Computed values

tetragonal Y₂MnIr₅B₂ in P4/mbm, #127, (111) surface; r²SCAN; surface energy 2.11 J/m²
monoclinic Ba₃SnSi₃Se in Cc, #9, (130) surface; r2SCAN+rVV10; surface energy 0.68 J/m²
triclinic ordered Hf₀.₂₅Ti₀.₇₅O₂ in P1̄, #2, (120) surface; r2SCAN+rVV10; surface energy 1.00 J/m²
GaTeI in P3m1, (0001) surface; r2SCAN+D4; surface energy 0.12 J/m²